When the aqueous cleavage of the Si-O bond of Si(OSiH3)3-OSiH3 (a cluster model of SiO2) by acid hydrolysis with H3O⁺ (3 further explicit waters, etchant at 1 mol/L, associative path) is calculated with ωB97M-V/SMD//B3LYP-D4 (remark: this method missed its lab check; the vibrations don't confirm a saddle; probably too high, as the hydronium must stay beside the bond), the ΔG_TS1 relative to the sum of the isolated reactants (Si–O bond making, T = 25 °C) is 98.9 kJ mol⁻¹.
When the reaction GeH₃-OH + F⁻ (Ge–O cleavage, aq) (1 M etchant, 3 more waters treated explicitly, associative channel) is calculated with ωB97M-V/SMD//B3LYP-D4 (remark: this method missed its lab check; no saddle was found, so a constrained structure stands in for it), the ΔG_TS1 relative to the sum of the isolated reactants (Ge–F bond making, T = 25 °C) is 47.8 kJ mol⁻¹ and the Gibbs free energy of TS2 (Ge–O bond cleavage with H transfer) relative to the separated reactants at 25 °C is 85.1 kJ mol⁻¹.